compound  system  theory  remark  ⟨ICOHP⟩ of F–Zr bonds, added F bound to 2 Zr [eV]  ICOBI-derived mean bond order of F–Zr bonds formed by added F having 2 Zr in the first coordination shell
initially bare ZrN(100), after adsorbing 14.3 F per nm²  0.84 nm² cell  r2SCAN+rVV10  a rebuilt layer, which a real surface needn't reach; from a provisional projection; the slab may be too thin  -3.79  0.42